First-principles data

bare C54-TiSi2(001), HfCl4 adsorbed on a full inhibitor layer of pyridine (bound by pyridine → C5H4N* + H*; 3.8 per nm²), less one molecule per cell,, 1.57 nm² cell, gas at 10 Pa by transition-state theory on r²SCAN+rVV10 (remark: not checked against measurements; the slab has a lower form; with estimated vibrations) → log₁₀ of the equilibrium fractional surface coverage of the undissociated molecule at 250 °C, reactions excluded 0.0
bare Cu(111), (1-ethyl-1,4-cyclohexadiene)(ethylbenzene)ruthenium adsorbed on a full inhibitor layer of pyridine (bound by pyridine → C5H4N* + ½ H2; 4.7 per nm²), less one molecule per cell,, 1.48 nm² cell, gas at 10 Pa by transition-state theory on rev-vdW-DF2//r²SCAN+rVV10 (remark: not checked against measurements; with estimated vibrations) → log₁₀ of the equilibrium fractional surface coverage of the undissociated molecule at 250 °C, reactions excluded -8.3
bare W(110) surface, trimethylaluminium adsorbed on a full inhibitor layer of butanethiol (bound by BuSH → C4H9S* + ½ H2; 6.1 per nm²), less one molecule per cell,, 1.48 nm² cell, gas at 10 Pa by transition-state theory on r²SCAN+rVV10 (remark: not checked against measurements; the reference layer relaxed to a lower form; with estimated vibrations) → log₁₀ of the equilibrium fractional surface coverage of the undissociated molecule at 250 °C, reactions excluded -8.4
a-SiO2 (4.1 OH/nm²), Mo(CO)6 adsorbed on a full inhibitor layer of (dimethylamino)dimethyl(octyl)silane (bound by SiMe2(nOct)(NMe2) + H* → SiC10H23* + C2H7N; 2.8 per nm²), 1.45 nm² cell, gas at 10 Pa by transition-state theory on r²SCAN+rVV10 (remark: not checked against measurements; one patch of a glass that a learned potential made; the slab has a lower form; with estimated vibrations) → log₁₀ of the equilibrium fractional surface coverage of the undissociated molecule at 250 °C, reactions excluded -6.0
amorphous HfO2 with 6.7 OH per nm², tetrakis(dimethylamido)hafnium adsorbed on a full inhibitor layer of 1,2-ethanedithiol (bound by ethanedithiol + OH* → C2H5S2* + H2O; 3.3 per nm²), 1.19 nm² cell, gas at 10 Pa by transition-state theory on r²SCAN+rVV10 (remark: not checked against measurements; one patch of a glass that a learned potential made; with estimated vibrations) → log₁₀ of the equilibrium fractional surface coverage of the undissociated molecule at 250 °C, reactions excluded -8.8
bare TiN(100), MoO2Cl2 adsorbed on a full inhibitor layer of butanethiol (bound by BuSH → C4H9S* + ½ H2; 5.6 per nm²), 1.78 nm² cell, gas at 10 Pa by transition-state theory on optB88-vdW//r²SCAN+rVV10 (remark: not checked against measurements; the reference layer relaxed to a lower form; with estimated vibrations) → log₁₀ of the equilibrium fractional surface coverage of the undissociated molecule at 400 °C, reactions excluded -10.0
bare Mo(110) surface, MoF6 adsorbed on a full inhibitor layer of (dimethylamino)trimethylsilane (bound by SiMe3(NMe2) → SiC5H14N* + ½ H2; 2.0 per nm²), 1.54 nm² cell, gas at 10 Pa by transition-state theory on r²SCAN+rVV10 (remark: not checked against measurements; with estimated vibrations) → log₁₀ of the equilibrium fractional surface coverage of the undissociated molecule at 400 °C, reactions excluded 0.0
bare Ru(0001) surface, triethylaluminium adsorbed on a full inhibitor layer of butanethiol (bound by BuSH → C4H9S* + ½ H2; 5.7 per nm²), 1.57 nm² cell, gas at 10 Pa by transition-state theory on r²SCAN+rVV10 (remark: not checked against measurements; with estimated vibrations) → log₁₀ of the equilibrium fractional surface coverage of the undissociated molecule at 250 °C, reactions excluded -9.0
amorphous Si3N4 with 4.3 NH2 and 4.3 NH per nm², carrying the product of N-H* + CoCp2 → N-Co(C5H5)* + CpH, H2 adsorbed, 1.16 nm² cell, gas at 10 Pa by transition-state theory on optB88-vdW//r²SCAN+rVV10 (remark: not checked against measurements; a bond of the adsorbed molecule is much longer than in the gas; includes a rearrangement of the surface; one patch of a glass that a learned potential made; the precursor's own reaction is doubtful; the reference surface relaxed to a lower form; the slab has a lower form) → log₁₀ of the equilibrium fractional surface coverage of the undissociated molecule at 250 °C, reactions excluded -8.9
a-Al2O3 (7.2 OH/nm²), MoO2Cl2 adsorbed on a full inhibitor layer of trimethoxy(phenyl)silane (bound by SiPh(OMe)3 + H* → SiC8H11O2* + CH4O; 1.8 per nm²), 1.11 nm² cell, gas at 10 Pa by transition-state theory on r²SCAN+rVV10 (remark: not checked against measurements; one patch of a glass that a learned potential made; the slab has a lower form; with estimated vibrations) → log₁₀ of the equilibrium fractional surface coverage of the undissociated molecule at 400 °C, reactions excluded -8.3
native oxide of molybdenum, modeled as amorphous MoO3 with 4.1 OH per nm², dicarbonyl(methylcyclopentadienyl)(nitrosyl)molybdenum adsorbed, 1.46 nm² cell, gas at 10 Pa by transition-state theory on rev-vdW-DF2//r²SCAN+rVV10 (remark: not checked against measurements; one patch of a glass that a learned potential made) → log₁₀ of the equilibrium fractional surface coverage of the undissociated molecule at 250 °C, reactions excluded -6.2
clean CoSi2(111) terminated by a Si-Co-Si trilayer, HfCl4 adsorbed on a full inhibitor layer of (dimethylamino)trimethylsilane (bound by SiMe3(NMe2) → SiC5H14N* + H*; 2.7 per nm²), 1.10 nm² cell, gas at 10 Pa by transition-state theory on rev-vdW-DF2//r²SCAN+rVV10 (remark: not checked against measurements; with estimated vibrations) → log₁₀ of the equilibrium fractional surface coverage of the undissociated molecule at 250 °C, reactions excluded -10.4